- Al(CH3CH(CH2)CH3)2Cl adsorbed on Al/Cu-terminated η2-CuAl(001) (axes b < c < a): detailed balance with unit sticking on r²SCAN+rVV10//rev-vdW-DF2 (remark: the same calculation in rev-vdW-DF2 missed its lab check on binding energies) log10 of the desorption rate constant in s⁻¹ (200 °C) -3.1, log10 of the desorption rate constant in s⁻¹ (300 °C) 0.7, log10 of the desorption rate constant in s⁻¹ (400 °C) 3.3
- CH₂CHCCH adspecies on the Al termination of NiAl(100): detailed balance with unit sticking on rev-vdW-DF2 (remark: this method missed its lab check on binding energies) log10 of the desorption rate constant in s⁻¹ (200 °C) -21.2, log10 of the desorption rate constant in s⁻¹ (300 °C) -14.1, log10 of the desorption rate constant in s⁻¹ (400 °C) -9.2
- adsorbed H₂O on Al/Ru-terminated RuAl(110): detailed balance with unit sticking on RPBE//rev-vdW-DF2 (remark: the same calculation in rev-vdW-DF2 missed its lab check on binding energies) log10 of the desorption rate constant in s⁻¹ (200 °C) 13.6, log10 of the desorption rate constant in s⁻¹ (300 °C) 13.7, log10 of the desorption rate constant in s⁻¹ (400 °C) 13.8
- Al(MeCp)(CH3)2 adsorbed on Al-terminated D023-ZrAl3(110): detailed balance with unit sticking on rev-vdW-DF2 (remark: this method missed its lab check on binding energies; some starts fell apart, so it may be short-lived) log10 of the desorption rate constant in s⁻¹ (200 °C) 3.2, log10 of the desorption rate constant in s⁻¹ (300 °C) 6.0, log10 of the desorption rate constant in s⁻¹ (400 °C) 7.9